Relaxed structures from a DFT study of an adlayer of cod on Ir(100)

They can include metastable forms and reference structures, such as a clean host or a free molecule. Learned potentials proposed many of the starting structures, and made any amorphous part.

A slab (C64H96Ir125), relaxed in rev-vdW-DF2 with the first 75 atoms held:
285
Lattice="13.643 0 0 0 13.643 0 0 0 27.5" pbc="T T F"
Ir 0 0 6
Ir 2.729 0 6
Ir 5.457 0 6
Ir 8.186 0 6
Ir 10.914 0 6
Ir 0 2.729 6
Ir 2.729 2.729 6
Ir 5.457 2.729 6
Ir 8.186 2.729 6
Ir 10.914 2.729 6
Ir 0 5.457 6
Ir 2.729 5.457 6
Ir 5.457 5.457 6
Ir 8.186 5.457 6
Ir 10.914 5.457 6
Ir 0 8.186 6
Ir 2.729 8.186 6
Ir 5.457 8.186 6
Ir 8.186 8.186 6
Ir 10.914 8.186 6
Ir 0 10.914 6
Ir 2.729 10.914 6
Ir 5.457 10.914 6
Ir 8.186 10.914 6
Ir 10.914 10.914 6
Ir 1.364 1.364 7.929
Ir 4.093 1.364 7.929
Ir 6.822 1.364 7.929
Ir 9.55 1.364 7.929
Ir 12.279 1.364 7.929
Ir 1.364 4.093 7.929
Ir 4.093 4.093 7.929
Ir 6.822 4.093 7.929
Ir 9.55 4.093 7.929
Ir 12.279 4.093 7.929
Ir 1.364 6.822 7.929
Ir 4.093 6.822 7.929
Ir 6.822 6.822 7.929
Ir 9.55 6.822 7.929
Ir 12.279 6.822 7.929
Ir 1.364 9.55 7.929
Ir 4.093 9.55 7.929
Ir 6.822 9.55 7.929
Ir 9.55 9.55 7.929
Ir 12.279 9.55 7.929
Ir 1.364 12.279 7.929
Ir 4.093 12.279 7.929
Ir 6.822 12.279 7.929
Ir 9.55 12.279 7.929
Ir 12.279 12.279 7.929
Ir 0 0 9.859
Ir 2.729 0 9.859
Ir 5.457 0 9.859
Ir 8.186 0 9.859
Ir 10.914 0 9.859
Ir 0 2.729 9.859
Ir 2.729 2.729 9.859
Ir 5.457 2.729 9.859
Ir 8.186 2.729 9.859
Ir 10.914 2.729 9.859
Ir 0 5.457 9.859
Ir 2.729 5.457 9.859
Ir 5.457 5.457 9.859
Ir 8.186 5.457 9.859
Ir 10.914 5.457 9.859
Ir 0 8.186 9.859
Ir 2.729 8.186 9.859
Ir 5.457 8.186 9.859
Ir 8.186 8.186 9.859
Ir 10.914 8.186 9.859
Ir 0 10.914 9.859
Ir 2.729 10.914 9.859
Ir 5.457 10.914 9.859
Ir 8.186 10.914 9.859
Ir 10.914 10.914 9.859
Ir 12.268 1.339 11.84
Ir 1.343 1.381 11.821
Ir 4.093 1.362 11.794
Ir 6.807 1.359 11.808
Ir 9.541 1.355 11.811
Ir 1.372 4.11 11.813
Ir 4.085 4.078 11.791
Ir 6.808 4.111 11.812
Ir 9.54 4.085 11.781
Ir 12.283 4.095 11.788
Ir 1.356 6.846 11.838
Ir 4.088 6.831 11.825
Ir 6.845 6.809 11.835
Ir 9.549 6.825 11.815
Ir 12.3 6.848 11.84
Ir 1.361 9.539 11.797
Ir 4.091 9.54 11.807
Ir 6.8 9.507 11.827
Ir 9.559 9.548 11.796
Ir 12.268 9.529 11.828
Ir 1.364 12.306 11.794
Ir 4.074 12.313 11.802
Ir 6.807 12.275 11.79
Ir 9.558 12.292 11.794
Ir 12.292 12.296 11.807
Ir 5.447 2.722 13.605
Ir 10.891 2.735 13.581
Ir 2.741 2.766 13.626
Ir 10.913 5.46 13.578
Ir 2.747 10.939 13.563
Ir 8.19 10.932 13.577
Ir 10.926 10.918 13.604
Ir 13.624 10.937 13.589
Ir 8.15 13.626 13.586
Ir 8.15 2.716 13.672
Ir 13.601 2.78 13.703
Ir 2.672 5.441 13.658
Ir 5.514 5.391 13.746
Ir 8.253 5.388 13.697
Ir 13.627 5.439 13.672
Ir 2.681 8.248 13.719
Ir 5.477 8.227 13.679
Ir 8.236 8.207 13.682
Ir 10.911 8.189 13.724
Ir 5.458 10.904 13.676
Ir 5.437 13.601 13.674
Ir 13.583 13.64 13.682
Ir 2.778 0.022 13.768
Ir 0.026 8.219 13.774
Ir 10.887 0.024 13.856
H 3.125 6.071 15.287
H 4.677 7.716 15.308
H 0.408 0.345 15.428
C 4.201 5.604 15.403
H 0.735 10.169 15.356
H 1.865 2.08 15.485
C 5.185 6.673 15.45
C 1.536 13.624 15.485
H 11.923 3.074 15.637
H 2.231 11.615 15.646
C 2.392 1.126 15.722
C 8.285 3.149 15.747
C 12.985 3.389 15.709
C 8.517 4.606 15.724
C 13.05 4.88 15.663
H 12.026 5.303 15.671
C 8.869 8.457 15.712
C 0.755 9.085 15.688
H 8.159 10.447 15.656
H 9.8 11.739 15.736
C 5.269 12.754 15.69
H 9.045 0.337 15.822
C 10.352 8.623 15.76
C 2.188 8.71 15.811
H 10.625 9.691 15.831
C 5.614 11.327 15.759
C 10.593 12.487 15.845
C 10.136 0.197 15.889
H 2.797 9.612 15.916
H 4.203 12.879 15.883
H 7.131 0.049 15.975
H 9.214 2.627 15.982
H 6.677 11.249 15.977
H 6.241 2.691 16.137
H 3.474 3.783 16.074
H 7.639 5.123 16.089
H 10.258 5.775 16.134
H 7.123 6.997 16.123
H 8.64 7.485 16.165
H 0.62 11.887 16.256
C 1.62 12.33 16.254
H 12.653 12.628 16.282
H 5.167 4.02 16.408
H 0.402 6.598 16.373
H 7.033 9.312 16.42
C 8.097 9.57 16.362
H 5.738 0.996 16.467
H 10.766 2.143 16.53
C 4.197 4.522 16.456
H 2.405 6.69 16.505
H 4.875 9.45 16.457
H 11.994 11.026 16.48
C 6.16 13.642 16.506
H 10.424 4.098 16.586
C 9.717 4.941 16.59
C 6.191 6.641 16.556
H 12.566 9.357 16.64
H 3.752 10.78 16.649
H 0.119 1.634 16.681
H 4.022 2.107 16.651
C 7.199 2.687 16.688
C 0.204 5.585 16.734
H 11.889 7.392 16.673
C 4.805 10.508 16.749
C 11.786 12.084 16.676
H 6.332 5.588 16.799
C 10.776 1.11 16.892
C 3.322 1.304 16.908
H 7.425 1.651 16.909
C 0.009 2.703 16.888
H 1.185 5.103 16.854
C 2.63 7.693 16.87
H 3.72 7.762 16.938
C 10.925 7.831 16.933
C 13.563 9.04 16.947
H 11.835 0.858 16.998
H 1.024 3.104 16.979
H 3.95 0.436 17.064
H 10.249 7.01 17.085
H 13.451 8.016 17.291
H 9.671 10.466 17.491
C 2.208 12.332 17.65
H 3.244 12.654 17.616
C 8.646 10.123 17.687
H 5.498 8.319 17.764
H 0.241 10.977 17.814
H 6.677 4.435 17.915
C 3.823 4.731 17.937
C 5.994 7.35 17.891
H 8.088 11.033 17.931
H 7.161 12.397 17.944
H 9.053 1.624 18.005
H 2.746 4.972 18.011
H 12.092 5.222 17.959
H 2.277 11.285 17.967
C 6.504 13.275 17.969
H 11.941 3.24 18.147
C 6.96 3.386 18.053
C 9.352 5.292 18.065
C 13.098 5.646 18.106
H 8.474 5.963 18.055
C 10.003 1.127 18.223
H 2.239 2.656 18.249
H 7.004 7.616 18.244
H 11.235 9.597 18.183
C 0.25 9.943 18.166
C 11.741 12.347 18.222
C 2.707 1.665 18.284
C 12.945 2.805 18.287
H 3.876 3.713 18.343
H 1.089 7.299 18.348
C 2.128 7.62 18.329
C 10.984 8.536 18.318
C 5.184 10.596 18.259
H 7.122 0.453 18.358
H 12.934 6.69 18.394
H 6.266 10.43 18.355
H 12.28 13.283 18.423
H 6.069 2.897 18.488
H 10.171 5.893 18.483
H 12.789 1.786 18.664
H 4.696 9.741 18.748
H 12.337 11.575 18.707
C 1.485 13.116 18.688
H 2.697 6.805 18.783
H 13.002 9.872 18.808
H 10.505 1.825 18.915
H 11.807 8.096 18.9
C 8.659 9.206 18.865
C 10.431 12.403 18.939
C 5.385 13.018 18.92
C 1.74 0.751 18.966
H 3.57 1.801 18.969
C 9.123 4.172 19.039
C 4.511 5.556 18.991
C 5.339 6.606 19.004
C 4.801 11.821 19.043
C 9.689 13.507 18.959
C 8.071 3.348 19.054
C 9.733 8.46 19.146
C 1.393 9.811 19.125
C 0.117 4.932 19.238
C 2.261 8.808 19.208
C 0.035 3.601 19.325
H 0.729 12.602 19.289
H 5.034 0.204 19.543
H 7.779 9.172 19.514
H 10.123 11.531 19.524
H 8.791 13.529 19.584
H 1.203 1.204 19.804
H 8.021 2.581 19.835
H 9.896 4.04 19.805
H 1.458 10.631 19.85
H 3.981 11.709 19.759
H 4.185 5.222 19.986
H 0.66 5.512 19.991
H 5.589 6.998 19.998
H 9.724 7.792 20.014
H 3.045 8.818 19.972
H 0.501 3.079 20.165

A slab (C64H96Ir125), relaxed in rev-vdW-DF2 with the first 75 atoms held:
285
Lattice="13.643 0 0 0 13.643 0 0 0 27.5" pbc="T T F"
Ir 0 0 6
Ir 2.729 0 6
Ir 5.457 0 6
Ir 8.186 0 6
Ir 10.914 0 6
Ir 0 2.729 6
Ir 2.729 2.729 6
Ir 5.457 2.729 6
Ir 8.186 2.729 6
Ir 10.914 2.729 6
Ir 0 5.457 6
Ir 2.729 5.457 6
Ir 5.457 5.457 6
Ir 8.186 5.457 6
Ir 10.914 5.457 6
Ir 0 8.186 6
Ir 2.729 8.186 6
Ir 5.457 8.186 6
Ir 8.186 8.186 6
Ir 10.914 8.186 6
Ir 0 10.914 6
Ir 2.729 10.914 6
Ir 5.457 10.914 6
Ir 8.186 10.914 6
Ir 10.914 10.914 6
Ir 1.364 1.364 7.929
Ir 4.093 1.364 7.929
Ir 6.822 1.364 7.929
Ir 9.55 1.364 7.929
Ir 12.279 1.364 7.929
Ir 1.364 4.093 7.929
Ir 4.093 4.093 7.929
Ir 6.822 4.093 7.929
Ir 9.55 4.093 7.929
Ir 12.279 4.093 7.929
Ir 1.364 6.822 7.929
Ir 4.093 6.822 7.929
Ir 6.822 6.822 7.929
Ir 9.55 6.822 7.929
Ir 12.279 6.822 7.929
Ir 1.364 9.55 7.929
Ir 4.093 9.55 7.929
Ir 6.822 9.55 7.929
Ir 9.55 9.55 7.929
Ir 12.279 9.55 7.929
Ir 1.364 12.279 7.929
Ir 4.093 12.279 7.929
Ir 6.822 12.279 7.929
Ir 9.55 12.279 7.929
Ir 12.279 12.279 7.929
Ir 0 0 9.859
Ir 2.729 0 9.859
Ir 5.457 0 9.859
Ir 8.186 0 9.859
Ir 10.914 0 9.859
Ir 0 2.729 9.859
Ir 2.729 2.729 9.859
Ir 5.457 2.729 9.859
Ir 8.186 2.729 9.859
Ir 10.914 2.729 9.859
Ir 0 5.457 9.859
Ir 2.729 5.457 9.859
Ir 5.457 5.457 9.859
Ir 8.186 5.457 9.859
Ir 10.914 5.457 9.859
Ir 0 8.186 9.859
Ir 2.729 8.186 9.859
Ir 5.457 8.186 9.859
Ir 8.186 8.186 9.859
Ir 10.914 8.186 9.859
Ir 0 10.914 9.859
Ir 2.729 10.914 9.859
Ir 5.457 10.914 9.859
Ir 8.186 10.914 9.859
Ir 10.914 10.914 9.859
Ir 6.821 1.322 11.838
Ir 12.264 1.345 11.816
Ir 1.346 1.388 11.814
Ir 4.118 1.351 11.8
Ir 9.543 1.354 11.784
Ir 1.364 4.119 11.828
Ir 4.075 4.071 11.798
Ir 6.797 4.116 11.813
Ir 9.541 4.101 11.77
Ir 12.279 4.106 11.781
Ir 4.084 6.83 11.834
Ir 6.844 6.811 11.848
Ir 9.537 6.825 11.822
Ir 12.3 6.845 11.846
Ir 1.361 9.536 11.791
Ir 4.093 9.531 11.806
Ir 6.8 9.497 11.828
Ir 9.538 9.542 11.772
Ir 12.267 9.547 11.813
Ir 1.375 12.303 11.785
Ir 4.093 12.312 11.812
Ir 6.809 12.269 11.807
Ir 9.553 12.289 11.787
Ir 12.314 12.297 11.804
Ir 1.35 6.838 11.851
Ir 5.444 2.724 13.608
Ir 8.188 2.728 13.601
Ir 10.891 2.743 13.569
Ir 2.745 2.777 13.642
Ir 10.905 5.451 13.586
Ir -0.001 10.938 13.594
Ir 2.755 10.944 13.556
Ir 8.169 10.896 13.561
Ir 10.918 10.879 13.624
Ir 8.159 13.637 13.648
Ir 2.786 0.005 13.727
Ir 13.595 0.003 13.662
Ir 13.564 2.785 13.679
Ir 2.679 5.441 13.664
Ir 8.233 5.398 13.699
Ir 13.608 5.443 13.717
Ir 5.474 8.223 13.696
Ir 8.243 8.231 13.743
Ir 10.903 8.202 13.652
Ir 2.673 8.259 13.73
Ir 5.45 10.882 13.687
Ir 10.951 0.086 13.825
Ir 5.488 5.389 13.767
Ir 0.02 8.225 13.767
Ir 5.471 13.571 13.755
H 10.112 11.263 15.136
H 3.186 6.132 15.334
H 0.673 10.318 15.298
H 8.719 12.783 15.338
H 0.442 0.538 15.445
H 1.955 2.235 15.354
H 4.76 7.749 15.354
C 10.791 12.288 15.367
C 1.534 0.139 15.455
C 2.493 1.239 15.517
C 4.232 5.657 15.493
C 5.253 6.687 15.472
C 0.659 9.205 15.629
C 9.74 13.272 15.577
C 8.24 3.081 15.655
C 13.311 3.272 15.748
C 8.251 4.55 15.706
C 10.485 8.452 15.714
H 2.354 11.839 15.747
C 13.24 4.763 15.756
C 8.999 8.449 15.788
C 2.096 8.853 15.777
H 2.683 9.774 15.832
C 5.596 11.166 15.799
C 5.33 12.618 15.803
H 6.144 3.018 15.9
H 7.231 4.846 15.91
H 12.202 5.076 15.93
H 10.861 9.458 15.947
H 12.656 11.498 15.867
H 4.255 12.753 15.939
H 6.929 1.484 15.972
H 12.004 1.62 16.021
H 9.185 2.649 16.001
H 6.652 10.976 16.005
H 7.237 6.842 16.063
H 8.572 10.536 16.137
H 0.611 2.932 16.209
H 12.236 7.338 16.193
H 8.679 7.487 16.186
H 0.71 12.023 16.229
H 4.286 2.044 16.288
C 7.026 2.502 16.335
H 11.225 3.173 16.251
H 3.508 3.889 16.328
H 10.789 6.438 16.31
C 1.672 12.532 16.288
H 10.239 4.852 16.361
H 1.546 5.242 16.403
H 4.643 9.359 16.376
C 11.803 11.924 16.418
C 12.149 2.611 16.475
C 6.288 6.627 16.549
H 2.347 6.888 16.549
C 11.203 7.408 16.541
H 12.429 9.392 16.526
H 7.185 13.38 16.469
C 3.479 1.389 16.643
C 4.223 4.665 16.631
C 8.416 9.561 16.642
H 8.66 0.985 16.721
H 5.194 4.169 16.694
C 9.222 5.05 16.735
H 7.334 9.425 16.697
C 4.692 10.386 16.75
H 3.682 10.795 16.66
C 0.518 5.401 16.766
H 0.341 6.481 16.771
C 6.157 13.332 16.847
H 3.947 0.444 16.874
C 9.584 0.426 16.854
H 5.781 0.699 16.915
H 6.347 5.609 16.937
H 9.114 6.124 16.891
C 2.531 7.903 16.895
C 13.437 9.191 16.876
H 11.976 0.323 16.992
H 10.354 1.189 16.978
H 3.621 7.985 16.994
H 11.372 11.092 16.999
H 13.422 8.184 17.28
C 12.277 13.005 17.392
H 13.366 13.062 17.411
H 5.901 8.506 17.496
H 2.437 2.947 17.694
H 0.083 11.196 17.662
C 2.188 12.6 17.721
H 3.262 12.758 17.695
C 6.184 7.495 17.777
C 2.904 1.981 17.934
C 6.933 2.493 17.89
H 8.797 12.359 17.914
C 12.321 2.44 18.01
C 3.803 5.103 18.048
H 2.768 5.453 17.982
H 10.034 10.088 17.994
H 9.359 3.333 18.066
H 0.903 3.803 18.142
C 9.136 4.411 18.134
H 7.214 7.595 18.149
C 11.212 7.66 18.074
C 9.001 9.706 18.078
C 13.628 10.182 18.052
H 2.096 11.586 18.126
H 6.058 1.884 18.159
H 13.337 2.039 18.178
C 0.481 4.816 18.205
H 11.582 8.681 18.238
C 9.369 13.268 18.16
H 7.81 1.943 18.272
H 0.972 7.434 18.35
C 1.973 7.875 18.348
C 4.978 10.293 18.29
H 6.874 11.878 18.281
C 6.295 12.813 18.301
H 11.645 1.647 18.353
H 11.972 6.989 18.497
H 6.057 10.143 18.462
H 3.766 2.235 18.583
H 3.71 4.166 18.613
H 4.481 9.373 18.626
H 12.652 10.216 18.576
H 8.427 10.497 18.586
C 6.817 3.775 18.657
H 9.945 4.861 18.719
C 1.594 13.571 18.688
H 8.681 0.227 18.77
C 1.931 1.218 18.776
C 7.829 4.631 18.806
H 1.177 5.398 18.823
C 11.772 12.819 18.786
H 6.924 13.555 18.805
C 12.077 3.615 18.907
C 5.374 7.024 18.927
H 2.611 7.152 18.862
C 9.969 7.55 18.907
C 12.848 4.704 18.968
C 4.48 6.035 19.014
C 9.014 8.489 18.953
C 1.02 10.036 19.115
C 5.094 12.604 19.149
C 10.479 12.907 19.093
H 5.869 3.981 19.156
C 1.939 9.08 19.223
C 4.505 11.409 19.169
H 7.689 5.544 19.392
H 0.87 13.189 19.415
H 1.471 1.816 19.573
H 11.227 3.534 19.587
H 9.9 6.708 19.601
H 12.488 12.566 19.573
H 12.608 5.488 19.693
H 8.213 8.389 19.693
H 3.637 11.226 19.807
H 4.726 13.425 19.773
H 5.582 7.561 19.863
H 0.998 10.832 19.872
H 4.064 5.883 20.021
H 2.653 9.12 20.052
H 10.162 12.709 20.123

A slab (C64H96Ir125), relaxed in rev-vdW-DF2 with the first 75 atoms held:
285
Lattice="13.643 0 0 0 13.643 0 0 0 27.5" pbc="T T F"
Ir 0 0 6
Ir 2.729 0 6
Ir 5.457 0 6
Ir 8.186 0 6
Ir 10.914 0 6
Ir 0 2.729 6
Ir 2.729 2.729 6
Ir 5.457 2.729 6
Ir 8.186 2.729 6
Ir 10.914 2.729 6
Ir 0 5.457 6
Ir 2.729 5.457 6
Ir 5.457 5.457 6
Ir 8.186 5.457 6
Ir 10.914 5.457 6
Ir 0 8.186 6
Ir 2.729 8.186 6
Ir 5.457 8.186 6
Ir 8.186 8.186 6
Ir 10.914 8.186 6
Ir 0 10.914 6
Ir 2.729 10.914 6
Ir 5.457 10.914 6
Ir 8.186 10.914 6
Ir 10.914 10.914 6
Ir 1.364 1.364 7.929
Ir 4.093 1.364 7.929
Ir 6.822 1.364 7.929
Ir 9.55 1.364 7.929
Ir 12.279 1.364 7.929
Ir 1.364 4.093 7.929
Ir 4.093 4.093 7.929
Ir 6.822 4.093 7.929
Ir 9.55 4.093 7.929
Ir 12.279 4.093 7.929
Ir 1.364 6.822 7.929
Ir 4.093 6.822 7.929
Ir 6.822 6.822 7.929
Ir 9.55 6.822 7.929
Ir 12.279 6.822 7.929
Ir 1.364 9.55 7.929
Ir 4.093 9.55 7.929
Ir 6.822 9.55 7.929
Ir 9.55 9.55 7.929
Ir 12.279 9.55 7.929
Ir 1.364 12.279 7.929
Ir 4.093 12.279 7.929
Ir 6.822 12.279 7.929
Ir 9.55 12.279 7.929
Ir 12.279 12.279 7.929
Ir 0 0 9.859
Ir 2.729 0 9.859
Ir 5.457 0 9.859
Ir 8.186 0 9.859
Ir 10.914 0 9.859
Ir 0 2.729 9.859
Ir 2.729 2.729 9.859
Ir 5.457 2.729 9.859
Ir 8.186 2.729 9.859
Ir 10.914 2.729 9.859
Ir 0 5.457 9.859
Ir 2.729 5.457 9.859
Ir 5.457 5.457 9.859
Ir 8.186 5.457 9.859
Ir 10.914 5.457 9.859
Ir 0 8.186 9.859
Ir 2.729 8.186 9.859
Ir 5.457 8.186 9.859
Ir 8.186 8.186 9.859
Ir 10.914 8.186 9.859
Ir 0 10.914 9.859
Ir 2.729 10.914 9.859
Ir 5.457 10.914 9.859
Ir 8.186 10.914 9.859
Ir 10.914 10.914 9.859
Ir 6.81 1.332 11.826
Ir 1.362 1.358 11.771
Ir 4.107 1.354 11.778
Ir 9.55 1.384 11.806
Ir 12.275 1.356 11.792
Ir 1.357 4.11 11.821
Ir 4.091 4.109 11.785
Ir 6.833 4.088 11.81
Ir 9.548 4.099 11.805
Ir 12.287 4.085 11.815
Ir 1.379 6.807 11.837
Ir 6.835 6.836 11.815
Ir 9.527 6.846 11.827
Ir 12.255 6.825 11.81
Ir 1.363 9.543 11.784
Ir 4.075 9.549 11.821
Ir 9.532 9.537 11.809
Ir 12.256 9.546 11.802
Ir 6.828 9.552 11.832
Ir 1.366 12.281 11.79
Ir 4.105 12.275 11.809
Ir 6.867 12.264 11.839
Ir 9.532 12.293 11.798
Ir 12.255 12.259 11.798
Ir 4.066 6.855 11.853
Ir 2.701 0.011 13.575
Ir 2.752 2.718 13.57
Ir 5.437 2.737 13.585
Ir 10.906 2.704 13.614
Ir 8.186 5.422 13.627
Ir 5.422 5.465 13.642
Ir 5.497 8.204 13.623
Ir 13.63 8.18 13.579
Ir 5.474 10.88 13.633
Ir 13.624 10.926 13.574
Ir 10.922 13.635 13.596
Ir 8.229 0.051 13.71
Ir 0.041 2.664 13.651
Ir 8.177 2.738 13.685
Ir 2.74 5.429 13.715
Ir 10.93 5.432 13.695
Ir 13.618 5.45 13.674
Ir 10.9 8.11 13.68
Ir 2.666 8.261 13.748
Ir 2.681 10.931 13.679
Ir 8.171 10.909 13.68
Ir 13.638 13.64 13.664
Ir 5.496 0.049 13.778
Ir 10.917 10.982 13.755
Ir 8.143 7.862 14.286
H 8.865 9.743 15.228
H 4.307 11.658 15.275
H 11.654 3.554 15.437
H 10.784 8.569 15.437
C 10.961 9.739 15.444
H 3.387 0.064 15.509
C 11.629 4.675 15.59
C 9.717 10.479 15.55
H 0.845 10.64 15.568
C 5.095 12.401 15.583
C 4.51 0.064 15.664
C 0.247 0.53 15.709
C 0.217 2.017 15.697
H 6.667 2.159 15.681
C 7.764 2.164 15.716
C 13.033 5.186 15.704
C 4.776 5.618 15.671
H 13.004 9.634 15.658
C 1.951 10.551 15.684
C 8.308 0.773 15.761
C 3.381 5.125 15.768
H 4.809 6.699 15.845
C 2.336 9.111 15.798
H 1.281 0.216 15.905
H 1.653 3.572 15.921
H 3.441 4.035 15.911
H 10.317 1.464 15.959
H 2.323 1.957 16.006
H 4.391 9.441 16.001
H 6.998 11.606 16.026
H 0.072 4.434 16.109
H 6.767 5.053 16.119
H 6.502 6.949 16.115
H 12.277 7.099 16.122
H 7.598 0.06 16.203
H 12.942 2.409 16.162
H 8.72 6.098 16.199
H 0.363 7.033 16.162
H 1.5 8.5 16.176
H 10.139 13.388 16.177
H 4.585 2.059 16.348
C 1.467 2.579 16.337
C 7.286 7.667 16.289
C 12.182 10.039 16.283
H 12.32 11.12 16.307
H 11.956 13.489 16.294
C 9.67 0.7 16.437
H 2.145 6.738 16.424
C 8.599 7.167 16.372
H 5.573 3.822 16.479
H 8.088 4.119 16.498
C 5.771 4.901 16.547
C 13.116 6.487 16.488
H 3.885 7.833 16.451
H 7.236 9.753 16.531
H 8.8 12.157 16.473
H 2.124 12.516 16.499
H 9.767 4.795 16.613
C 3.621 8.885 16.562
C 6.052 11.779 16.561
C 4.846 1.06 16.742
H 5.635 10.785 16.731
C 12.977 13.492 16.695
C 8.252 3.084 16.808
C 10.821 4.929 16.832
C 2.457 5.76 16.798
C 9.289 11.234 16.786
C 2.32 11.489 16.829
H 13.288 12.447 16.762
H 5.92 1.078 16.939
H 9.328 2.979 16.889
H 1.546 5.163 16.861
H 5.777 8.932 16.916
H 3.391 11.463 17.047
H 10.947 5.963 17.124
H 10.57 7.638 17.069
C 6.85 8.88 17.054
H 8.48 10.642 17.224
C 9.533 7.742 17.401
H 11.319 2.984 17.543
H 12.226 8.322 17.457
H 9.382 8.815 17.517
C 12.405 9.376 17.632
H 11.125 12.083 17.56
H 2.989 0.811 17.756
H 13.486 9.409 17.846
H 6.819 13.36 17.833
C 1.514 2.773 17.861
H 0.457 11.489 17.948
C 10.234 11.58 17.946
C 6.366 12.376 17.935
C 4.052 0.875 18.033
C 9.758 0.918 17.991
H 12.402 1.45 18
H 6.49 3.14 18.028
H 2.485 3.253 18.045
C 11.172 3.984 17.989
C 5.79 5.391 18.017
H 5.529 6.461 18.017
C 12.908 0.478 18.108
H 0.766 3.541 18.099
C 13.115 6.474 18.065
C 3.773 9.229 18.084
C 1.528 11.339 18.148
H 10.108 1.929 18.175
C 7.553 2.933 18.178
C 2.955 6.016 18.247
H 3.681 6.834 18.201
H 4.224 10.225 18.183
H 10.553 0.285 18.365
H 6.821 5.365 18.377
H 12.184 6.941 18.415
H 0.266 7.16 18.391
H 7.163 11.749 18.362
H 4.523 8.536 18.492
H 9.671 12.325 18.506
H 4.129 1.818 18.608
H 10.284 3.872 18.641
C 7.138 9.08 18.575
H 9.732 5.985 18.661
H 8.095 9.603 18.711
H 12.232 13.484 18.697
H 7.909 3.76 18.828
H 2.087 6.413 18.79
C 9.45 7.039 18.784
H 1.803 12.213 18.764
C 8.568 0.746 18.875
C 1.372 1.676 18.872
C 12.34 4.213 18.886
C 13.211 5.224 18.882
C 11.644 9.706 18.862
H 6.371 9.78 18.937
C 5.252 12.444 18.932
C 0.471 0.692 18.967
C 7.615 1.672 18.973
C 4.894 4.666 18.971
C 2.578 9.183 18.983
C 1.634 10.125 19.013
C 10.635 10.568 18.978
C 4.301 13.381 18.97
C 3.584 4.929 19.058
H 10.252 7.469 19.415
C 7.152 7.89 19.482
H 8.501 13.5 19.512
H 12.508 3.401 19.605
H 5.335 3.908 19.627
H 0.382 5.186 19.613
C 8.177 7.041 19.579
H 6.794 1.52 19.684
H 2.102 1.732 19.689
H 2.52 8.366 19.708
H 11.907 9.089 19.732
H 5.239 11.68 19.718
H 0.551 0.034 19.838
H 2.97 4.395 19.79
H 0.846 10.043 19.773
H 3.571 13.326 19.787
H 10.104 10.618 19.936
H 6.278 7.725 20.121
H 8.106 6.231 20.315
